{"compound": "reaction Mo(N(CH3)2)2* → Mo(CH3NCH2)(N(CH3)2)* + H* on Si-terminated Mo3Si(110)", "method": "r2SCAN+rVV10//rev-vdW-DF2", "remark": "this method puts whole depositions too far uphill", "reaction energy E_rxn, non-interacting separate adsorbates [eV]": 0.16}
{"compound": "CH2CH* + O* → CH2C* + OH* on Ru(10-15)", "method": "r2SCAN+rVV10//rev-vdW-DF2", "remark": "not checked against measurements", "reaction energy E_rxn, non-interacting separate adsorbates [eV]": -0.25}
{"compound": "O-precovered Mo(110) (0.5 ML, 3-fold hollows, 2×1 overlayer)", "system": "reaction Si2Cl6 → SiCl3* + SiCl3* (dissociative adsorption; SiCl3 = trichlorosilyl), 1.12 nm² supercell", "method": "RPBE//r2SCAN+rVV10", "remark": "not checked against measurements", "E_rxn (product vs. separated reactants) [eV]": 0.57}
{"compound": "the reaction BN* → B* + N* on Al-terminated Al3Ti(110)", "method": "r2SCAN+rVV10//rev-vdW-DF2", "remark": "not checked against measurements; the surface itself rearranges", "reaction energy E_rxn, non-interacting separate adsorbates [eV]": 0.86}
{"compound": "ZnCl(a) → Zn(a) + Cl(a) dissociation step on the Cu(111) facet", "method": "optB88-vdW//rev-vdW-DF2", "remark": "this method puts whole depositions too far uphill", "reaction energy E_rxn, non-interacting separate adsorbates [eV]": 0.17}
{"compound": "bare Rh(111)", "system": "reaction C5H5* + H* → CpH (ligand's removal by adsorbed hydrogen; following CpH → C5H5* + H*), 0.99 nm² cell", "method": "RPBE//r2SCAN+rVV10", "remark": "not checked against measurements; its electronic state is in doubt; r2SCAN+rVV10's magnetism here may be an artefact", "E_rxn to fully separated products [eV]": 1.27, "reaction energy, final state = products on the surface before desorption [eV]": 0.55, "E_des (product) [eV]": 0.71}
{"compound": "W(110) with 0.9 F/nm² on the terrace", "system": "etch step *WO2 + *F → WO2F(g) (the W is an adatom, and takes F from the terrace), 1.13 nm² supercell", "method": "rev-vdW-DF2//r2SCAN+rVV10", "remark": "not checked against measurements", "ΔEr for forming the adsorbed products, before they desorb [eV]": -0.15}
{"compound": "a-HfO2 with an OH site density of 6.7 sites/nm²", "system": "reaction [C4H9S]* + HfCp2Cl2 → Cl* + [C4H9S]Hf(C5H5)2Cl (HfCp2Cl2 = dichlorobis(cyclopentadienyl)hafnium) at a full inhibitor layer of butanethiol (bound by BuSH + OH* → C4H9S* + H2O; 3.3 per nm²), surface cell area 1.19 nm²", "method": "r2SCAN+rVV10", "remark": "not checked against measurements; one patch of a glass that a learned potential made; the separated products may be too high", "ΔE, separated reactants → separated products [eV]": 0.58}
{"compound": "bond-breaking step that turns adsorbed CH3CH2CH into adsorbed CH3CH2C plus hydrogen adatom on N/Ti-terminated TiN(100)", "method": "RPBE//rev-vdW-DF2", "remark": "not checked against measurements", "reaction energy E_rxn, non-interacting separate adsorbates [eV]": 0.76}
{"compound": "H-capped silicon (100)-(2×1) surface, one H on each atom of the dimers", "system": "reaction Si-H* + MoO2Cl2 → Si-MoO2Cl* + HCl (with one of its O inserted into a bond of the surface), surface cell area 1.18 nm²", "method": "HSE06-D3(BJ)//r2SCAN+rVV10 with a ωB97M-V cluster correction", "remark": "not checked against measurements; other bonds change too", "energy change of reaction from isolated reactants to adsorbed products [eV]": -0.83}
{"compound": "reaction Ir(EtCp)(cod)* + O* → Ir(EtCp)* + cyclo[CH(O)CH2CH2CHCHCH2CH2CH]* on Ir(111)", "system": "cod: 1,5-cyclooctadiene", "method": "RPBE//rev-vdW-DF2", "remark": "this method puts whole depositions too far uphill", "reaction energy E_rxn, non-interacting separate adsorbates [eV]": -0.67}
{"compound": "clean GaN(10-10)", "system": "reaction Be (adatom) + Ga (top layer) → Be (top layer) + Ga (adatom) (an adatom's exchange into the top layer), 1.32 nm² cell", "method": "r2SCAN+rVV10", "remark": "not checked against measurements", "net energy change on reaction, ΔE [eV]": -1.86}
{"compound": "methylated amorphous SiO2 (a model of SiOCH), with 2.8 Si-CH3 and 1.4 OH per nm²", "system": "reaction OH* + imidazole → N2C3H3* + H2O, 1.45 nm² cell", "method": "ωB97M-V//r2SCAN+rVV10", "remark": "not checked against measurements; one patch of a glass that a learned potential made; the slab may have a lower form", "energy change of reaction from isolated reactants to adsorbed products [eV]": -0.13, "ΔE, separated reactants → separated products [eV]": 0.37, "byproduct desorption energy, E_des [eV]": 0.50}
{"compound": "dissociation step *Rh(C2H5)(CO)2 → *Rh(CO)2 + *C2H5 on the (110) facet of RhAl terminated by both Al and Rh", "method": "rev-vdW-DF2", "remark": "this method puts whole depositions too far uphill", "reaction energy E_rxn, non-interacting separate adsorbates [eV]": -0.21}
{"compound": "elementary step CH3CH* → CH2CH* + H* on the Si-terminated (011) surface of IrSi (axes b < a < c)", "method": "r2SCAN+rVV10//rev-vdW-DF2", "remark": "not checked against measurements", "reaction energy E_rxn, non-interacting separate adsorbates [eV]": -0.04}
{"compound": "clean (001) surface of C54-TiSi2", "system": "reaction C2H3O2* → C2H3O* + O* at a full inhibitor layer of acetic acid (bound by AcOH → C2H3O2* + H*; 3.2 per nm²), surface cell area 1.57 nm²", "method": "RPBE//r2SCAN+rVV10", "remark": "r2SCAN+rVV10 missed its lab check on layers' densities and losses; the products may lie far above their lowest places; the slab has a lower form", "reaction energy to the adsorbed products [eV]": 0.08}
{"compound": "the reaction SiCl(CH3)2* → SiClCH3* + CH3* on Co(0001)", "method": "r2SCAN+rVV10//rev-vdW-DF2", "remark": "not checked against measurements", "reaction energy E_rxn, non-interacting separate adsorbates [eV]": -0.02}
{"compound": "the reaction CHCHO* → HCO* + CH* on Pt(111)", "method": "RPBE//rev-vdW-DF2", "remark": "not checked against measurements", "reaction energy E_rxn, non-interacting separate adsorbates [eV]": -0.70}
{"compound": "bare tetragonal SrTiO3(001), TiO2-ended", "system": "etch step HCl(g) → Cl (on 1 Ti) + H (on 1 O) (HCl splitting its H-Cl bond, starting over Ti and O), 1.21 nm² cell", "method": "ωB97M-V//r2SCAN+rVV10", "remark": "not checked against measurements", "product energy with respect to the separated reactants [eV]": -1.93}
{"compound": "amorphous SiOCN with 11% H (modelled as Si40O40N18C10H14)", "system": "reaction Si-C + H2O → Si-OH + H-C of one molecule with one Si-C bond, lowest found in a search over such bonds", "method": "r2SCAN+rVV10", "remark": "this method missed its lab check on reaction energies; the glass is a bond-switching model", "energy of the product minus that of the free molecule plus the empty glass [eV]": -3.13}
{"compound": "bond-breaking step that turns adsorbed N(CH3)3 into adsorbed CH3N(CH2)CH3 plus hydrogen adatom on Al/Sc-terminated Al3Sc(111)", "method": "rev-vdW-DF2", "remark": "not checked against measurements", "reaction energy E_rxn, non-interacting separate adsorbates [eV]": -0.01}
{"compound": "splitting of surface-bound MoF2 into surface-bound MoF and one fluorine adatom on the (001) face of beta-Mo2N terminated by molybdenum and nitrogen", "method": "optB88-vdW//rev-vdW-DF2", "remark": "this method puts whole depositions too far uphill", "reaction energy E_rxn, non-interacting separate adsorbates [eV]": 0.31}
{"compound": "a-Al2O3 with an OH site density of 7.2 sites/nm²", "system": "reaction O-[C4H12NSi]* + MoF6 → O-MoF5* + [C4H12NSi]F at a full inhibitor layer of bis(dimethylamino)dimethylsilane (bound by SiMe2(NMe2)2 + H* → SiC4H12N* + C2H7N; 1.8 per nm²), less one molecule per cell,, surface cell area 1.11 nm²", "method": "HSE06-D3(BJ)//r2SCAN+rVV10", "remark": "not checked against measurements; one patch of a glass that a learned potential made; other bonds change too; the slab has a lower form", "energy change of reaction from isolated reactants to adsorbed products [eV]": -1.57, "ΔE, separated reactants → separated products [eV]": -0.88}
{"compound": "reaction MoBr* → Mo* + Br* on Si-terminated tetragonal MoSi2(112) precovered with 7.3 Si per nm²", "system": "supercell area of 1.24 nm²", "method": "optB88-vdW//rev-vdW-DF2", "remark": "this method puts whole depositions too far uphill; the surface itself rearranges; the layer rearranges into a lower form than its reference; the search may have missed a lower arrangement of the layer", "reaction energy E_rxn, non-interacting separate adsorbates [eV]": 0.20}
{"compound": "the reaction SiH3N(C(CH3)(NCH(CH3)2))(CH(CH3)2)* → iPr-amd* + SiH3* on Ni-terminated δ-Ni2Si(100) (axes b < a < c)", "system": "iPr-amd: N,N'-diisopropylacetamidinate", "method": "RPBE//rev-vdW-DF2", "remark": "not checked against measurements", "reaction energy E_rxn, non-interacting separate adsorbates [eV]": -0.56}
{"compound": "amorphous Si3N4 with 4.3 NH2 and 4.3 NH per nm²", "system": "reaction Ru(tmm)(CO)3 → Ru(tmm)(CO)2* + CO (Ru(tmm)(CO)3 = tricarbonyl(trimethylenemethane)ruthenium) at a full inhibitor layer of butanal (bound by butanal → C4H8O*; 0.9 per nm²), 1.16 nm² cell", "method": "rev-vdW-DF2//r2SCAN+rVV10", "remark": "not checked against measurements; its edge-sharing tetrahedra may be unusually reactive; one patch of a glass that a learned potential made; the slab has a lower form", "energy change of reaction from isolated reactants to adsorbed products [eV]": 0.12, "ΔE, separated reactants → separated products [eV]": 0.45}
{"compound": "the reaction AlH(CH3)2Cl* → AlH(CH3)2* + Cl* on Al/Co-terminated CoAl(110)", "method": "optB88-vdW//rev-vdW-DF2", "remark": "this method puts whole depositions too far uphill", "reaction energy E_rxn, non-interacting separate adsorbates [eV]": -0.47}
{"compound": "SiH2OC(CH3)(CHC(CH3)(O))* → SiHOC(CH3)(CHC(CH3)(O))* + H* on Ni/Si-terminated NiSi(111)", "method": "RPBE//rev-vdW-DF2", "remark": "not checked against measurements", "reaction energy E_rxn, non-interacting separate adsorbates [eV]": -0.67}
{"compound": "otherwise H-passivated 4H-SiC(000-1) surface with bilayer-high steps", "system": "reaction C2H5* → H* + C2H4(g) (β-hydride elimination; the group's β H atom goes to the Si atom that bore the alkyl) at two neighbouring atoms of a step's edge (Si-C2H5 and Si-H), 2.62 nm² supercell", "method": "RPBE//r2SCAN+rVV10", "remark": "not checked against measurements", "E_rxn to fully separated products [eV]": 0.50, "reaction energy, final state = products on the surface before desorption [eV]": 0.55, "E_des (product) [eV]": -0.05}
{"compound": "otherwise H-covered Si(001)-2×1", "system": "reaction SiH3* → SiH* + H2(g) (elimination from an adsorbed fragment; the group's H leaves with one of its own H atoms) at the two atoms of one dimer (Ge-SiH3 and Ge-H), 2.36 nm² cell", "method": "r2SCAN+rVV10", "remark": "not checked against measurements; other bonds change too", "E_rxn to fully separated products [eV]": 1.99, "reaction energy, final state = products on the surface before desorption [eV]": 1.94, "E_des (product) [eV]": 0.05}
{"compound": "amorphous SiBCN containing 8 atomic percent hydrogen (modeled as Si28B24N54C8H10)", "system": "reaction B-N + NH3 → B-NH2 + H-N of one molecule with one B-N bond, attack on B bonded to 2 N and 1 C at one representative 1.45 Å bond, displacing N bonded to 1 B and 2 Si at 104° and 116° to the breaking bond", "method": "r2SCAN+rVV10", "remark": "this method missed its lab check on reaction energies; the glass is a bond-switching model; other bonds change too; this glass's gap and easiest reactions may be those of defects; the attacked bond doesn't fully break", "energy of the product minus that of the free molecule plus the empty glass [eV]": 0.17}
{"compound": "amorphous carbon-doped silicon oxide (SiCOH) with a methyl/Si molar ratio of one third (represented by Si30C10O55H30)", "system": "reaction Si-CH3 + HCl → Si-Cl + CH4 of one molecule with one Si-CH3 bond, one typical bond, r = 1.83 Å, θ(Si–C–X) = 110°/110°/112°, nearest neighbors of attacked Si: 3 O and 1 C, of leaving C: 3 H and 1 Si", "method": "rev-vdW-DF2 on r2SCAN+rVV10 geometries", "remark": "the same calculation in r2SCAN+rVV10 missed its lab check on reaction energies; the glass is a bond-switching model", "E_products − E_reactants (free molecule and empty glass as reactants, byproduct removed to the gas phase) [eV]": -0.90}